DFT results

additional germanium atom in the amorphous W2N matrix, geometry-optimized from the largest cavities, site average | r²SCAN (remark: a learned potential made the glass) | Bader charge of Ge at rest: -0.14 e | atomic volume of Ge at its relaxed site from Bader analysis: 15.7 Å^3 | local moment on the Ge atom at its resting site: 0.0 Bohr magnetons | shortest interatomic distance from Ge after relaxation: 2.28 Å
the gas-phase oxidative addition Ru(PhEt) + H2O → RuH(PhEt)(OH), PhEt: ethylbenzene | ωB97M-V//ωB97X-D3(BJ) (ωB97X-V for some structures) (remark: this method missed its lab check on activation energies) | enthalpy of activation at 298 K (triplet pathway, from separated reactants): 41.8 kJ/mol
gas-phase dissociative ionization e⁻ + SbCl2(NHMe) → SbCl2⁺ + NHMe + 2 e⁻ | B2GP-PLYP-D3(BJ)//ωB97X-D3(BJ) (remark: not checked against measurements) | reaction threshold energy from thermochemistry at 0 K: 10.93 eV
Si0.5Ge0.5(100) 2×1 with a single H bonded to each dimer atom, etch step (*Ge)2(*SiH)GeH + H2O(g) + H2O(g) → (*Ge)2(*SiH)Ge(OH) + H2(g) + H2O(g) (H2O replacing H, with a second H2O as the proton's relay), surface unit cell of 1.22 nm² | RPBE//r2SCAN+rVV10 (remark: r2SCAN+rVV10 missed its lab check on barriers; one random arrangement of the alloy) | activation barrier relative to the adsorbed state: 1.55 eV | TS energy relative to separated reactants: 1.68 eV | reverse barrier height referenced to the adsorbed products: 1.60 eV | effective activation energy Ea,eff (largest uphill climb from any state to a later one, desorption included): 1.68 eV
free-standing (001) slab of nonpolar orthorhombic (Pbcn) Hf0.5Zr0.5O2 with 6 cation layers, bare slab with cations ordered in alternating Hf and Zr planes, Miller indices for a 5.0 × 5.7 × 5.2 Å cell | r2SCAN+rVV10 (remark: not checked against measurements) | average cation Bader charge in cation layer 1 from the surface (averaged over both surfaces): 2.60 e | average cation Bader charge in cation layer 2 from the surface (averaged over both surfaces): 2.67 e | average cation Bader charge in cation layer 3 from the surface (averaged over both surfaces): 2.68 e
cubic molybdenum in Im-3m, cubic, freestanding 0.63 nm (100) film, slab of 4 atomic layers, ordered F adlayer (10.1 atoms/nm²) on the top surface | RPBE on rescaled r2SCAN geometries (remark: not checked against measurements) | [E(slab + n F) − E(slab) − (n/2) E(F2)]/n without ZPE: -4.02 eV
a free-standing (011) film of 8 cation layers cut from polar orthorhombic (Pca21) ZrO2, polar axis c, with 3 × (O replaced by 2 F) on each face per 38 Å² cell | r2SCAN+rVV10 (remark: not checked against measurements) | average bond length d_avg in cation layer 7 counted from the face on the positive side of the polarization: 2.149 Å | average bond length d_avg in cation layer 8 counted from the face on the positive side of the polarization: 2.062 Å
the C11b MoSi2(110) / 2.8 C atoms per nm² / C11b MoSi2(110) junction, listed from the bottom up, close-packed rows parallel | r²SCAN (remark: this method missed its lab check; an idealized interface) | W_sep (weakest cleavage plane): 3.21 J m-2
RhAl in Pm-3m, randomly placed F atoms on Rh sites, 2.8 per 100 lattice sites, or 6% of the Rh sites, atoms at rest, averaged over directions | r2SCAN + Kubo-Greenwood on PBEsol geometries (remark: not checked against measurements; many defects may have changed form on relaxing) | ρ0: 70.3 μΩ-cm | residual resistivity per unit defect concentration: 25 μΩ cm per % of sites
the reaction CHCC* → CH* + C2* on Ru(10-15) | r2SCAN+rVV10//rev-vdW-DF2 (remark: the same calculation in rev-vdW-DF2 missed its lab check) | forward barrier Ea,fwd, referenced to the adsorbed reactant: 1.10 eV
Y-doped polar orthorhombic Hf0.5Zr0.5O2 (Pca2₁) with Y on 6.25% of cation sites and charge-compensating vacancies on 1.56% of O sites, (111)-oriented film, ε = 0% (biaxial), one Hf15Zr15Y2O63 special quasirandom structure, monodomain, x1 along the long cell axis, x3 along P referenced to fluorite | r2SCAN+rVV10 (remark: not checked against measurements) | piezoelectric stress coefficient e33: -1.35 C m⁻² | piezoelectric stress coefficient e31: -1.26 C m⁻² | piezoelectric stress coefficient e32: -1.54 C m⁻² | piezoelectric stress coefficient e15: -0.17 C m⁻² | piezoelectric stress coefficient e24: 0.66 C m⁻²
interstitial hydrogen in amorphous indium zinc oxide (In:Zn = 1:5), S2 (150-atom structural model) | HSE (remark: a learned potential made the glass; the activation energy is too high, to judge by measurements) | long-range migration barrier from the lowest-energy site, charge state +1: 1.30 eV